V_Al near the Si3N4/Al0.25Ga0.75N interface on the polar faces of Al0.25Ga0.75N, 5.8 Å into the Al0.25Ga0.75N from interface 1, the metal face, (0001), of Al0.25Ga0.75N against Si3N4, at a site bonded to 4 N
functional: HSE06 hybrid DFT
remark: one site in one model; this method missed its lab check
Et − Ev (0/-1), Al0.25Ga0.75N: 1.50 eV
(0/-1) charge transition level below the CBM of Al0.25Ga0.75N: 2.22 eV
Et − Ev (0/-1), a-Si3N4: 0.67 eV
CTL (0/-1) depth below the a-Si3N4 CBM: 3.77 eV
Et − Ev (-1/-2), Al0.25Ga0.75N: 1.88 eV
(-1/-2) charge transition level below the CBM of Al0.25Ga0.75N: 1.84 eV

N_O near the SiO2/Al0.25Ga0.75N polar-face interfaces, 1.1 Å into the amorphous SiO2 from interface 1, the metal face, (0001), of Al0.25Ga0.75N against SiO2, at a site bonded to 1 Al + 1 Si
functional: r2SCAN meta-GGA
remark: one site in one model; the same calculation in HSE06 missed its lab check
Et − Ev (+2/+1), Al0.25Ga0.75N: 0.08 eV
Et − Ev (+1/0), Al0.25Ga0.75N: 0.89 eV
Et − Ev (0/-1), Al0.25Ga0.75N: 2.13 eV